Simulation summary

formula; space group; case; method; result
orthorhombic strontium zirconium trioxide; Pnma; biaxially strained by +2% in the (001) plane; GW (G0W0 from r2SCAN); computed smallest direct gap 5.334 eV
GaAl3PAs3; Amm2; biaxially strained by -1.5% in the (001) plane; M05-2X; computed smallest direct gap 4.100 eV
Pb3Sn2S4Se; R3m; -; HSE06; computed smallest direct gap 0.357 eV
wurtzite beryllium monosulfide; -; -; HSE06; computed smallest direct gap 6.275 eV
Sc2InAl2N5; R-3m; 4 GPa; Hartree-Fock; computed smallest direct gap 10.46 eV
YSc2AlN4; Pmmm; -; AM05; computed smallest direct gap 0.259 eV
CsNbBr6 (caesium hexabromoniobate(V)); R-3m; -; HSE06; computed smallest direct gap 2.468 eV
SrMgGe; Pnma; -; HSE06; computed smallest direct gap 0.440 eV
AsSI (arsenic sulfoiodide); P21/m; using the AsSBr cell parameters; HSE06+D3; computed smallest direct gap 1.984 eV
Ga2AlAs3; I-4m2; -; HSE06; computed smallest direct gap 1.772 eV
SnSiS2Se2; C2; -; HSE06; "computed smallest direct gap 2.973 eV; hole mass (harmonic mean over directions) 0.848 m_e"
InAl3Sb4; P3m1; biaxially strained by +2% in the (11-20) plane; PBE0; "computed smallest direct gap 1.776 eV; energy relative to the unstrained cell 8.416 meV/atom; mean in-plane stress, positive in tension 2.162 GPa"
ScBiSb2Te6; R3m; -; HSE06; computed smallest direct gap 0.823 eV
AlBP2; P3m1; -1% uniaxial strain along [11-20]; HSE06; computed smallest direct gap 2.089 eV
GaAlN2; P3m1; under biaxial strain of +2.4% in the (10-10) plane, other dimensions fixed; HSE06; computed smallest direct gap 3.714 eV
HgTa2O6; Imm2; -; DD-PBE0; computed smallest direct gap 3.374 eV